DFT-LDA gives Cs2ScTlCl6 (space group Fm-3m) (-0.8% biaxial strain in the (001) plane) an effective mass of electrons of 1.28 m₀.